{"compound": "the reaction CCHCCHO* → CCHO* + CHC* on Mo(321)", "method": "non-spin-polarized r2SCAN+rVV10//rev-vdW-DF2", "remark": "the same calculation in rev-vdW-DF2 missed its lab check; these minima needn't be the lowest", "forward barrier from the local minimum just before the transition state [eV]": 0.088, "reverse barrier from the local minimum just after the transition state [eV]": 0.892}